An oxygen monovacancy (VO) in hexagonal La2O3 (charge +1, spin 1/2, on the O site with 6 La at a mean 2.73 Å, about D3d symmetry, nucleus: O with 4 La at 2.36 to 2.48 Å, 2.36 Å from the atom with the most spin, mean of 6 alike) was studied in PBEsol on HSE06 geometries, where its ¹⁷O isotropic hyperfine coupling constant equals -2.04 MHz, its A_dip(¹⁷O) (A∥ = A_iso + 2A_dip) equals -0.55 MHz, its ¹⁷O quadrupolar coupling constant C_Q equals -0.81 MHz and its N↑ − N↓ in the atom's Voronoi cell equals 0.033 electrons.

Within r2SCAN+rVV10 on rev-vdW-DF2 geometries, an ordered monolayer of the phosphonic acid C8H19O3P (R-PO(OH)2 → RPO3H* + ½ H2, R = octyl) on pristine Ta(110) (grafting density 5.21 molecules/nm², 2 per simulation cell) (remark: not checked against measurements) is found to have a reaction energy per molecule relative to the uncoated surface and gas-phase molecules (negative = favorable) of -3.70 eV and a substrate work function before coating of 5.00 eV.

the gas-phase dissociation SnH3(OiPr) → SnH2(OiPr) + H was studied in ωB97M-V//ωB97X-D3(BJ) (remark: not checked against measurements), where its ΔE_diss(0 K) equals 3.12 eV.

MeOH adsorbed on bare Si0.5Ge0.5(100), with buckled dimers (p(2×2)) (coverage 0.82 × 10¹⁴ cm⁻², molecular state) was studied in ωB97M-V//r2SCAN+rVV10 (remark: the same calculation in r2SCAN+rVV10 missed its lab check; one random arrangement of the alloy), where its E_slab+ads − E_slab − E_ads,free equals -1.31 eV.

Within r2SCAN+rVV10, a 4-atom Ta cluster on monolayer WSe2 (lowest heaped or upright form) is found to have a shortest Ta-Ta internuclear distance in the cluster of 2.49 angstrom, a shortest adsorbate–Se(surface) distance of 2.57 angstrom, a Bader charge transfer from the cluster to the support (positive when the cluster loses electrons) of 1.00 e, a cluster net spin magnetic moment from Hirshfeld analysis of 0.0 μB and a metal–support adhesion energy of the whole cluster, with the free cluster held in its adsorbed shape (positive if bound) of 3.03 eV.

the gas-phase reaction Si(nPr)(OMe)3 → SiH(OMe)3 + propene was studied in r2SCAN-D4//PBE0-D3(BJ) (remark: not checked against measurements), where its 298 K reaction enthalpy equals 128.8 kJ mol⁻¹.

C(i) diffusion in wurtzite BeO (path: the lowest for long-range travel, charge -2) was studied in HSE06 (remark: not checked against measurements), where its migration energy barrier equals 1.64 eV.

Within HSE06 ΔSCF, an O atom (bonded to 2 Si at 1.67 to 1.70 Å with an angle of 151°; 1.4 Å from the defect's centre; 0.1 Å into the Si from the interface) at a Si vacancy (charge 0; 0.6 Å into the Si from the interface) in a stack of Si(001)–Si4O5N2 interface (remark: atoms' shifts narrowly missed their lab check; one small model of the interface; atoms move off their sites) is found to have an O 1s chemical shift relative to the same atom in the absence of the defect of -0.11 eV.

Bis(cyclopentadienyl)dihydridomolybdenum adsorbed on amorphous WO3 with 4.1 OH/nm² (model of the native oxide on W) (A = 1.46 nm² per cell) was studied in HSE06-D3(BJ)//r2SCAN+rVV10 (remark: not checked against measurements; one patch of a glass that a learned potential made), where its energy change on adsorption of the intact molecule (negative if bound) equals -1.37 eV.

Within r2SCAN, tetragonal TiBaO3 (#99) (tetragonal perovskite structure, in shear on (001) along [010], other stresses relaxed) (remark: in r2SCAN the structure is unstable, or nearly so, even before it's strained) is found to have a volumetric strain at a shear strain of 12.2% of 4.2 %, a volumetric strain at a shear strain of 13.1% of 5.0 %, a volumetric strain at a shear strain of 14% of 5.7 %, a volumetric strain at a shear strain of 15.8% of 7.6 % and a volumetric strain at a shear strain of 17.5% of 9.8 %.

The etch step (*Si)2(*SiH)SiH + HCl(g) → (*Si)2SiHCl + *SiH2 (HCl breaking the Si-Si dimer bond; biaxially strained by +2%) on Si(100)-2×1 with the dangling bond of every dimer atom saturated by one H (simulation cell of 1.23 nm²) was studied in r2SCAN+rVV10 (remark: this method missed its lab check on barriers), where its forward barrier from the adsorbed state equals 1.31 eV, its ΔE_TS vs. isolated reactants equals 1.17 eV, its reverse activation barrier equals 2.16 eV and its overall activation barrier ΔE‡ (largest uphill difference between any state and a subsequent one) equals 1.31 eV.

Cleavage through a sheet of Y on Al sites in the (10-10) plane of AlN (P63mc) (wurtzite structure, 1.62 Y per nm² or 1 per 4 primitive cells of the plane, neutral cell, cut between atomic planes 1.79 Å apart, with Al and N outermost on both sides, with Y on the relaxed surface after cleaving) was studied in r2SCAN (remark: may depend on the slab's thickness; may be a surface state), where its ionisation potential of the surface with Y (vacuum level minus highest occupied level) equals 4.40 eV.